Calculated properties

## Cu₃GaAl₂Se₆ (No. 5), N substitutional on Se, on the 4c site with fractional coordinates (0.08, 0.38, 0.67)
r2SCAN with HSE06 band edges results
transition level above valence band (0/-1): 0.08 eV
transition level below conduction band (0/-1): 1.83 eV